Calculated properties

Within DFT (LDA), Mo<sub>3</sub>VS<sub>5</sub>Se<sub>3</sub> [P3m1] is found to have a density of electronic states g(E) within roughly 0.4 eV on either side of the Fermi level of 0.182 states/eV per atom, a spin polarization around the Fermi energy of -9.75 % and a largest on-site spin moment of 0.734 μB.
Y6As4PBi [C2/m] was studied in DFT-HSE06 (remark: doubtful: it includes the strain energy of another functional's geometry), where its Y<sub>6</sub>As<sub>5</sub>Bi–Y<sub>6</sub>P<sub>5</sub>Bi mixing energy (C2/m endmembers as reference) equals 0.854 meV/atom.
The (11-20) surface of WRuB4 [P-6m2] (8.7 Å film) was studied in DFT-HSE06, where its computed bandgap energy equals 0.00 eV.
A neutral vacancy on the La sublattice (VLa) in La<sub>3</sub>RhAl<sub>3</sub>Ge<sub>2</sub> [P31m] (27-atom cell, μ<sub>i</sub> = μ<sub>i</sub>(pure element)) was studied in DFT-HSE06 (remark: doubtful: it includes the strain energy of another functional's geometry), where its formation energy E<sub>f</sub> equals 3.77 eV.
Within HISS+SOC, Zr3Te2Se [Cmcm] is found to have a computed bandgap energy of 0.00 eV.
V<sub>4</sub>Pd<sub>3</sub> [P6/mmm] was studied in DFT-PBEsol, where its density of electronic states g(E) within roughly 0.4 eV on either side of the Fermi level equals 1.160 states/eV per atom and its maximum zone-centre vibrational frequency of the computational cell equals 375.7 cm⁻¹.
ZrV<sub>2</sub>Te<sub>6</sub> [C2/m] was studied in optB88-vdW, where its computed bandgap energy equals 0.00 eV.
ordered CuIn<sub>0.25</sub>Ga<sub>0.25</sub>Al<sub>0.5</sub>S<sub>2</sub> [Amm2] was studied in DFT-HSE06, where its median photon energy of the optical transitions equals 7.222 eV and its Cu<sub>2</sub>InAlS<sub>4</sub>–Cu<sub>2</sub>GaAlS<sub>4</sub> mixing energy (I-42m endmembers as reference) equals 5.024 meV/atom.
Within DFT-PBEsol, VRh2 [Fmmm] (remark: doubtful: it relaxed to a cell whose proportions differ from the given one's by over 8%) is found to have a volume per atom of 13.3 Å³ per atom.
Within vdW-DF, PbO<sub>2</sub> [I4/m] (remark: doubtful: it includes the strain energy of another functional's geometry) is found to have a ΔH<sub>f</sub> of -0.69 eV per atom. When PbO2 (plattnerite, P42/mnm) is measured, the formation enthalpy is -277.4 kJ/mol (298.15 K).
Within DFT-PBEsol, the (11-20) surface of Y2SSeH2 [P-3m1] (5.6 Å film) is found to have a VBM depth below vacuum of 4.63 eV.
Y<sub>2</sub>Ge<sub>3</sub>N<sub>4</sub>O<sub>3</sub>(100) [P-42<sub>1</sub>m] (t<sub>film</sub> = 11.7 Å) was studied in DFT (LDA), where its VBM depth below vacuum equals 5.65 eV.
Within r2SCAN+D3(BJ), a neutral F interstitial in Hf2ZrTiO8 [P-42m] (24-atom cell, from the pure elements) is found to have a formation energy E<sub>f</sub> of 0.54 eV.
A neutral O interstitial in MgV2O6 [C2/m] (27-atom cell) was studied in DFT-HSE06, where its computed widest band gap in the vicinity of the Fermi level equals 3.666 eV and its computed energy gap between occupied and unoccupied states equals 3.666 eV.
Within DFT-r2SCAN, a neutral La antisite on the Ac site (LaAc) in Cs<sub>2</sub>AcLaS<sub>4</sub> [P2/m] (32-atom cell, μ<sub>i</sub> = μ<sub>i</sub>(pure element)) is found to have a formation energy E<sub>f</sub> of -0.03 eV.
The (001) surface of ZrTiGe [I4/mmm] (7.4 Å film) was studied in DFT-HSE06 (remark: doubtful: it includes the strain energy of another functional's geometry), where its surface formation energy equals 1.74 J/m2.
Within vdW-DF2, a neutral vacancy on the Sc sublattice (VSc) in ScHf<sub>2</sub>Pt<sub>2</sub> [P4/mbm] (30-atom cell, μ<sub>i</sub> = μ<sub>i</sub>(pure element)) (remark: doubtful: it includes the strain energy of another functional's geometry) is found to have a formation energy E<sub>f</sub> of 1.53 eV.
Within DFT-r2SCAN, In incorporated on the Ca sublattice (InCa) (11-fold site) in Ca<sub>3</sub>SiO [Imma] (on 1 of 18 sublattice sites) is found to have a substitution energy E<sub>sub</sub> of 2.21 eV.
Within rev-vdW-DF2, B19 VPt(001) (t<sub>film</sub> = 14.2 Å) is found to have a density of electronic states g(E) within roughly 0.2 eV on either side of the Fermi level of 1.172 states/eV per atom.
Zr<sub>4</sub>VN<sub>4</sub>(110) [I4/m] (t<sub>film</sub> = 9.8 Å) was studied in DFT-r2SCAN, where its surface formation energy equals 2.73 J/m2.
InAl<sub>2</sub>BP<sub>4</sub> [Amm2] was studied in DFT-HSE06, where its volume per atom equals 19.3 Å³ per atom.
ScBiS<sub>2</sub>(010) [C2/c] (t<sub>film</sub> = 9.1 Å) was studied in DFT-PBEsol, where its WF equals 4.30 eV.
Within DFT-r2SCAN, LaCoC<sub>2</sub> [Cc] is found to have a length of lattice vector a of 5.463 Å, a b of 5.465 Å, a c of 7.403 Å, a ρ<sub>calc</sub> of 6.824 g/cc, a nearest-neighbor distance averaged over all atoms of 1.854 Å and a β angle of the conventional unit cell of 102.3 deg.
BiAsS3 [Pnma] was studied in SCAN+rVV10, where its computed bandgap energy equals 1.11 eV.
Within DFT-PBEsol, ScAu<sub>3</sub>O<sub>6</sub> [P-1] is found to have a ΔH<sub>f</sub> of -1.02 eV per atom.
ordered AlP<sub>0.75</sub>As<sub>0.25</sub> [P3m1] was studied in DFT-PBEsol, where its reciprocal of the direction-averaged inverse hole effective mass equals 0.364 m₀, its G<sub>VRH</sub> equals 42.37 GPa, its Young's modulus E in the Hill approximation equals 108.6 GPa, its c<sub>11</sub> equals 145.8 GPa and its c<sub>12</sub> equals 58.37 GPa.
Within r2SCAN-L, ordered Si<sub>0.5</sub>Ge<sub>0.3</sub>Sn<sub>0.2</sub> [Imm2] is found to have a computed widest band gap in the vicinity of the Fermi level of 0.275 eV and a computed energy gap between occupied and unoccupied states of 0.275 eV.
Within PET-OMat-S (machine-learned potential), Ga incorporated on the Al sublattice (GaAl) (next to 11 Al and 1 Ge) in Al<sub>8</sub>Ge [I4/mmm] (on 1 of 24 sublattice sites) is found to have a substitution energy E<sub>sub</sub> of 0.12 eV.
The (11-20) surface of LaInAl [P-6m2] (9.5 Å film) was studied in DFT-PBEsol, where its density of electronic states g(E) within roughly 0.2 eV on either side of the Fermi level equals 0.857 states/eV per atom.
A neutral C interstitial in Ti3IrCo2 [P4/mmm] (24-atom cell) was studied in DFT-PBEsol, where its density of electronic states g(E) within roughly 0.4 eV on either side of the Fermi level equals 0.939 states/eV per atom, its spin polarization around the Fermi energy equals 5.63 % and its largest on-site spin moment equals 0.757 μB.
Within WC, Si substituting for Al (site 3 of 3) in Ca2Pd3Al4Ge [P-4m2] (25% Si) is found to have a density of electronic states g(E) within roughly 0.4 eV on either side of the Fermi level of 0.450 states/eV per atom.
Within r2SCAN+SOC, Hf<sub>3</sub>NbCN<sub>2</sub>(010) [Imm2] (t<sub>film</sub> = 11.3 Å) is found to have a density of electronic states g(E) within roughly 0.2 eV on either side of the Fermi level of 0.450 states/eV per atom.